With HSE06 hybrid DFT, we obtain for the Ru_{i} defect in AlN (q = +2) an on-site spring constant k_min of ruthenium in the most compliant direction of 31.7 eV/Å², an on-site force constant of Ru along the intermediate principal axis of 43.3 eV/Å² and an on-site force constant of Ru along the stiffest direction of 43.3 eV/Å².